Simulation summary

Within r2SCAN meta-GGA, CaSiN2 (Cmce, orthorhombic) is found to have a hole mass (along a) of 0.59 m_e, a hole mass (along c) of 0.76 m_e and a hole mass (along b) of 5.4 m_e.
Within r2SCAN+U, NaLiNi(PO4)F (P21/c) is found to have a hole mass (at 4° from [10−1]) of 3.5 m_e, a hole mass (along b) of 5.8 m_e and a hole mass (at 21° from [101]) of 9.5 m_e.
Within r2SCAN+rVV10, OsTlO3 (R-3, rhombohedral) is found to have a hole mass (in the ab plane) of 1.3 m_e and a hole mass (along c) of 9.1 m_e.
Within r2SCAN meta-GGA, CaMnGe (P4/nmm) is found to have a hole mass (in the ab plane) of 0.27 m_e and a hole mass (along c) of 8.2 m_e.
Within r2SCAN+rVV10, C7H6ClN5 (P2_1/c, monoclinic) is found to have a hole mass (at 5° from [101]) of 7.7 m_e and a hole mass (along b) of 10 m_e.
Within r2SCAN+rVV10, Cs3Br3F (C2/m) is found to have a hole mass (at 12° from c) of 1.9 m_e and a hole mass (at 12° from the normal to the bc plane) of 18 m_e.
Cd3NaRbO4 (Cm, monoclinic) was studied in r2SCAN meta-GGA, where its hole mass (along b) equals 1.0 m_e, its hole mass (at 10° from a) equals 12 m_e and its hole mass (at 10° from the normal to the ab plane) equals 26 m_e.
Zn2P3Cl (C2/c, monoclinic) was studied in r2SCAN meta-GGA, where its hole mass (at 3° from c) equals 0.40 m_e, its hole mass (along b) equals 0.75 m_e and its hole mass (at 3° from the normal to the bc plane) equals 0.87 m_e.
Within r2SCAN+rVV10, C16H19NO3 (P-1, triclinic) is found to have a hole mass (at 12° from b) of 9.2 m_e and a hole mass (at 6° from a) of 48 m_e.
Within r2SCAN+U, VTaO4 (Cmmm, orthorhombic) is found to have a hole mass (along a) of 1.9 m_e, a hole mass (along c) of 4.3 m_e and a hole mass (along b) of 4.8 m_e.
VInCaF6 (P312, trigonal) was studied in r2SCAN+U, where its hole mass (in the ab plane) equals 3.6 m_e and its hole mass (along c) equals 2.1 m_e.
Within r2SCAN+rVV10, InGdCl6 (C2, monoclinic) is found to have a hole mass (at 13° from the normal to the ab plane) of 1.2 m_e, a hole mass (at 13° from a) of 5.7 m_e and a hole mass (along b) of 15 m_e.
AgTiO5P (C2/c, monoclinic) was studied in r2SCAN meta-GGA, where its hole mass (at 9° from c) equals 4.5 m_e, its hole mass (at 9° from the normal to the bc plane) equals 7.4 m_e and its hole mass (along b) equals 19 m_e.
Within r2SCAN+rVV10, KAgZrSe3 (P21/m) is found to have a hole mass (along b) of 0.31 m_e, a hole mass (along [101]) of 1.1 m_e and a hole mass (at 12° from [10−1]) of 7.4 m_e.
Pb2Se4H2 (P1, triclinic) was studied in r2SCAN+rVV10, where its hole mass (at 9° from [101]) equals 0.32 m_e, its hole mass (at 23° from the normal to the bc plane) equals 0.58 m_e and its hole mass (at 15° from the normal to the ac plane) equals 1.1 m_e.
DyCsGeI6 (P312, trigonal) was studied in r2SCAN+rVV10, where its hole mass (in the ab plane) equals 9.2 m_e and its hole mass (along c) equals 33 m_e.